Ta4Rh (I4/m), +3% isotropic strain within the (001) plane / BEEF-vdW / calculated band gap: 0.00 eV
hcp copper (P63/mmc), +4.5% isotropic strain within the (0001) plane / sX-LDA / calculated band gap: 0.00 eV [experimental value: unstrained Cu (phase not stated): band gap 0 eV (a metal, no gap)]
BaSrScSbO6 (R3) / QSGW / calculated band gap: 7.14 eV
C4H4I2HgN2 (C2/c) / DD-PBE0 / calculated band gap: 3.59 eV
AuCl3 (P21/c), at 0.5 GPa / evGW0@r2SCAN / calculated band gap: 3.41 eV
ZrV6Mn2 (C2/m) / r²SCAN / calculated band gap: 0.00 eV
Ga3Al3N4P2 (P3m1), ε_[11-20] = -4.5%, uniaxial / GGA-PBEsol / calculated band gap: 0.00 eV
Pb5SnS5Se (Pm) / HSE (remark: doubtful: the cell may not be fully relaxed) / calculated band gap: 0.48 eV
CdSiP2 (I-42d), +1.5% biaxial strain in the (001) plane / HSE / calculated band gap: 1.88 eV [experimental value: unstrained CdSiP2 (I-42d): band gap 2.1 eV (single crystal)]
Bi2GeO5 (Cmc21), -1% biaxial strain in the (100) plane / GGA-PBEsol / calculated band gap: 2.40 eV [experimental value: Bi2GeO5 (orthorhombic, Cmc21): optical gap 3.35 eV (powder, nanostructure, from absorption edge near 370 nm, nanosheet microflowers, UV-vis diffuse reflectance)]
Li4Bi2Al2Se3S5 (P1), lattice parameters set to Li4Tl2Al2Se3S5 values / HSE / calculated band gap: 1.85 eV
Cs2Au2HfSe4 (C222), lattice parameters set to Cs2Ag2HfSe4 values / r²SCAN / calculated band gap: 1.29 eV
C2H6Mg (P21/c) / HSE06+D3(BJ) / calculated band gap: 4.90 eV
NiAs-type BaO (P63/mmc) / HSE / calculated band gap: 3.84 eV [experimental value: BaO (rocksalt, Fm-3m): band gap 4.0 eV]
AgGaP2Se6 (P-31c), +0.5% isotropic strain within the (0001) plane / r2SCANh / calculated band gap: 1.45 eV [experimental value: unstrained AgGaP2Se6 (β, trigonal): band gap 1.91 eV]
VMoNi8 (P4/m), ε_[100] = -1.6%, uniaxial / HSE / calculated band gap: 0.00 eV